DFT-PBEsol predicts that diffusion of the pair of substitutional B and a vacancy on Si sites along the (131) twin boundary in C54 TiSi2 (with a the shortest axis and c the longest) (remark: not checked against measurements) has a ΔE_seg (reference: same defect in bulk TiSi2, negative = segregation favored) of -1.69 eV.